ωB97X-D3(BJ) predicts that the gas-phase ligand exchange PtHCl(CO)2 + SiH4 → PtH2(CO)2 + SiH3Cl has a ΔSTS (298 K, 1 bar, singlet, step 1 of 2, vs. separated reactants) of -147.5 J/(mol K) and a ΔE_ZPE (separated reactants → transition state of singlet step 1 of 2) of 5.3 kJ mol⁻¹.
ωB97X-D3(BJ) (ωB97X-V for some structures) predicts that the gas-phase ligand exchange MoO2(acac)2 + BH3 → MoH(O)2(acac) + BH2OC(CH3)(CHC(CH3)(O)) (acac: acetylacetonate) has a ΔSTS (298 K, 1 bar, singlet, step 1 of 2, vs. separated reactants) of -164.6 J/(mol K) and a ΔE_ZPE (separated reactants → transition state of singlet step 1 of 2) of 14.7 kJ mol⁻¹.